DFT results

When a Pt substitutional on C in β-silicon carbide (defect charge +1, spin moment 1 μB, 1×10²⁰ defects per cm³, phonon-electron scattering not included) is calculated with PBEsol (partly with r2SCAN force constants) + T-matrix and Boltzmann transport (remark: the same calculation in r2SCAN missed its lab check on dopants that give free carriers; the defect's scattering is probably a little low; leaves out scattering by the defect's spin or reorientation; from a small supercell, whose images affect the defect strongly; rough, as it relaxed to another structure than r2SCAN's; that move may be an artifact of one k-point; rough, as its distortion may be an artifact of one k-point), the lattice thermal conductivity reduction at 300 K is 70 % and the increase in thermal resistivity at 300 K is 4.9 m K/kW.